{"compound": "SiGeC14", "space_group": "Imm2", "system": "+1.5% biaxial strain in the (100) plane, other dimensions held", "method": "HSE06@PBE", "computed band gap [eV]": 2.3}
{"compound": "ScNaK2F6", "space_group": "No. 123", "system": "P4/mmm order with 67% unlike pairs", "method": "PBE0", "computed band gap [eV]": 8.1}
{"compound": "chromium disulfide (CrS2)", "space_group": "No. 227", "system": "started as Fd-3m", "method": "DFT-HSE06", "computed band gap [eV]": 0.0}
{"compound": "Zn3CdS2Te2", "space_group": "No. 38", "system": "Ima2 order", "method": "DFT-r2SCAN", "computed band gap [eV]": 1.0}
{"compound": "In6P3As2Sb", "space_group": "No. 156", "system": "-1.5% biaxial strain in the (0001) plane, other dimensions held", "method": "PBE0", "computed band gap [eV]": 0.6}
{"compound": "TaNbW5Mo", "space_group": "R3m", "system": "+1.6% biaxial strain in the (0001) plane, other dimensions held", "method": "DFT-PBEsol", "computed band gap [eV]": 0.0}
{"compound": "tantala (Ta2O5)", "space_group": "No. 25", "system": "-3% biaxial strain in the (001) plane, other dimensions held", "method": "DFT-r2SCAN", "computed band gap [eV]": 2.6, "lab value": "unstrained Ta2O5 (phase not stated): band gap 4.0 eV (approximate)"}
{"compound": "tantalum nitride (TaN)", "space_group": "No. 194", "system": "-4.5% biaxial strain in the (0001) plane", "method": "r2SCAN+rVV10", "computed band gap [eV]": 0.0, "lab value": "unstrained TaN (ε, hexagonal B35): band gap 0 eV (a metal, no gap)"}
{"compound": "SnHgNi2", "space_group": "No. 187", "method": "DFT-PBEsol", "computed band gap [eV]": 0.0}
{"compound": "HfSi3C4", "space_group": "No. 6", "system": "at 3 GPa", "method": "DFT-r2SCAN", "computed band gap [eV]": 0.0}
{"compound": "SnGeSeTe", "space_group": "No. 6", "method": "WC", "computed band gap [eV]": 0.5}
{"compound": "Al4In2N3Sb3", "space_group": "No. 156", "system": "at 4 GPa", "method": "r2SCAN+rVV10", "computed band gap [eV]": 0.0}
{"compound": "GaScO3", "space_group": "No. 12", "method": "DFT-HSE06", "computed band gap [eV]": 5.8}
{"compound": "zincblende zinc sulphide", "space_group": "No. 216", "system": "+2% biaxial strain in the (001) plane", "method": "GW (G0W0 from LDA)", "computed band gap [eV]": 3.2, "lab value": "unstrained ZnS (zincblende, F-43m): band gap 3.8 eV (direct)"}
{"compound": "NbNaN2", "space_group": "No. 166", "method": "GLLB-SC", "computed band gap [eV]": 2.3}
{"compound": "Al3In3N4Sb2", "space_group": "No. 156", "method": "r2SCAN+D3(BJ)", "computed band gap [eV]": 0.0}
{"compound": "AlInO3", "space_group": "No. 155", "system": "on the lattice of InGaO3", "method": "DFT-HSE06", "computed band gap [eV]": 3.7}
{"compound": "wurtzite GaN", "space_group": "P63mc", "method": "DFT-HSE06", "computed band gap [eV]": 2.8, "lab value": "band gap 3.3 eV (0 K, direct)"}
{"compound": "PZT 50/50 (Pb2ZrTiO6)", "space_group": "No. 107", "method": "DFT-HSE06", "computed band gap [eV]": 3.4}
{"compound": "Ga3AlAs3Sb", "space_group": "Cm", "system": "+3.6% shear strain between [010] and [100]", "method": "HSE06@PBE", "computed band gap [eV]": 1.0}
{"compound": "ordered ZnSe0.4Te0.6", "space_group": "No. 160", "system": "-1% biaxial strain in the (10-10) plane", "method": "DFT-PBE", "computed band gap [eV]": 0.5}
{"compound": "Zr3Hf4N7", "space_group": "No. 166", "system": "+0.5% uniaxial strain along [0001]", "method": "DFT-PBEsol", "computed band gap [eV]": 0.0}
{"compound": "In2Cu3Ag3", "space_group": "No. 25", "system": "+2% uniaxial strain along [100]", "method": "revPBE", "computed band gap [eV]": 0.0}
{"compound": "IGZO (InGaZnO4)", "space_group": "No. 160", "system": "+1.6% biaxial strain in the (0001) plane, other dimensions held", "method": "HSEsol", "computed band gap [eV]": 2.6, "lab value": "unstrained InGaZnO4 (R-3m): band gap 3.5 eV (single crystal)"}